Calculated properties

Al₄As₅Ga₄P₃ (space group Pm), substitutional Cd on the Ga site (Cd_Ga) (site 4 of 4), 1 in 8 | r²SCAN | substitutional energy: 1.40 eV
BiBr₃ (space group C2/m), atomically thin sheet, 2 layers | PBEsol+D3(BJ) | EA: 4.30 eV
S₃SeTi₂ (space group P3m1), neutral Ti vacancy (V_Ti) (next to 6 S), 24-atom cell | optB86b-vdW (remark: doubtful: the average over energy may be far from the value at the Fermi level itself, and can even change the other way) | density of states N(E) averaged over approximately EF ± 0.4 eV: 0.426 states/eV per atom
SC16 AlAs, (001) face, 10.4 Å film | PBEsol | EA: 4.20 eV; vs expt.: AlAs (zincblende, F-43m): electron affinity = 3.5 eV (298 K)